With strained cells' levels (r²SCAN, without spin-orbit coupling), we obtain for antiperovskite Mg3SbN a hole deformation potential of 1.8 eV. Calculations on Sc3SiS2 [Immm] with r2SCAN yield a volume per atom of 18.7 Å3/atom.